optB88-vdW//rev-vdW-DF2 gives the reaction Ti(NH3)Cl3* → Ti(NH2)Cl3* + H* on N/Ti-terminated TiN(100) (remark: the same calculation in rev-vdW-DF2 missed its lab check) an activation energy from the adsorbed reactant of 0.52 eV. optB88-vdW//rev-vdW-DF2 predicts that NH2* → NH* + H* on the Si-terminated C54-TiSi2(111) surface (remark: the same calculation in rev-vdW-DF2 missed its lab check) has an activation energy from the adsorbed reactant of 1.13 eV.